Calculated properties

Formula; Space group; System; Method; Calculated largest energy gap near the Fermi level [eV]; Calculated HOMO-LUMO energy gap ΔEHL [eV]; expt.
HfS₃; P2₁/m, no. 11; zirconium-for-hafnium substitution (Zr_Hf), 1/12 substitution; rVV10; 1.168; 1.168; undoped HfS3 (ZrSe3 type, P21/m): optical gap = 1.95 eV (diffuse reflectance spectroscopy)
InSiTe₃; P3̄1m, no. 162; bismuth-for-indium substitution (Bi_In), 1/6 substitution; B1WC; 1.201; 1.201; -